We ran SevenNet-l3i5 (machine-learned potential) on the neutral O vacancy (site 2 of 3) in Ruddlesden–Popper Zr2Ba3O7 (relative to the pure elements, supercell of 24 atoms) and found that its formation energy is 6.43 eV.

We ran r2SCAN on the neutral Pt vacancy (site 1 of 3) in Pt3ZrSi4 (space group Pm) (relative to the pure elements, supercell of 32 atoms) and found that its formation energy is 1.27 eV.

When a neutral Si-on-Cr antisite defect in a sheet of chromium silicon telluride (cell size N_atoms = 30) is calculated with HSE06 (remark: doubtful: the step to a band edge, which was taken from another method's bands, may not hold here), the E_vac − E_VBM is 4.72 eV.

When the hafnium orthosilicate (100) surface (space group P-421m) (4.5 Å thick) is calculated with PBEsol, the E_vac − E_VBM is 8.18 eV.

We ran PBEsol on the SnZnAsSb (11-20) surface (space group R3m) (4.3 Å thick) and found that its E_vac − E_VBM is 4.89 eV.

When AgLiF2 (space group I-42d) is calculated with PET-OMat-S (machine-learned potential), the mean atomic volume is 13.9 A^3/atom.

When cubic double perovskite BYNO is calculated with PBE, the formation enthalpy is -3.14 eV per atom.

We ran RPBE on the (001) surface of MnP-type NiSi (space group Pnma) (8.5 Å film) and found that its workfunction is 4.28 eV. Measurements on NiSi (Pnma) find a work function of 4.82 eV.

We ran HSE06 on Cu5Ag3O4 (space group Cm) and found that its calculated largest energy gap near the Fermi level is 1.424 eV and its calculated energy gap between occupied and unoccupied states is 1.424 eV.

We ran PBE on ordered Al0.75Ga0.25P0.25As0.5Sb0.25 (space group Cm) and found that its mean atomic volume is 24.4 A^3/atom.

When the La2Si3N4O3 (100) surface (space group P-421m) (3.9 Å thick) is calculated with PBE, the calculated minimum direct energy gap is 2.761 eV.

When GdGaO3 (space group R3c) is calculated with MACE-MPA-0+D3(BJ) (machine-learned potential), the Hill shear modulus is 43.01 GPa, the Young's modulus (Voigt–Reuss–Hill average) is 117.1 GPa, the highest Γ-point phonon frequency of the simulation cell is 706.9 1/cm, the ν_VRH is 0.361, the vL (polycrystal) is 4.941 km/s and the isotropic aggregate VS is 2.303 km/s.